{"formula": "unsupported (001) nanosheet comprising 6 cationic layers of orthorhombic Pca21-HfO2", "case": "polar axis c, at +1.5% biaxial strain, with 1 × (OH⁻ added on the positive face and H⁺ added on the negative face) per 27 Å² cell", "xc": "r2SCAN+rVV10", "remark": "not checked against measurements; sensitive to the arrangement of H", "vacuum level at the polarization's positive face minus that at its negative face [eV]": 0.28}